Simulation summary

According to MACE-MPA-0 (machine-learned potential), MoW3 (P2/m) has a heat of formation of 0.00 eV/atom.